We ran HSE06 on FO3SeYb (No. 14) and found that its calculated band-gap energy is 3.98 eV.
We ran r2SCAN+rVV10 on O7STe2 (No. 31) and found that its elastic constant C11 is 82.9 GPa, its elastic constant C12 is 43.7 GPa, its elastic constant C13 is 23.3 GPa, its elastic constant C22 is 58.7 GPa, its elastic constant C23 is 15.6 GPa and its elastic constant C33 is 56.7 GPa.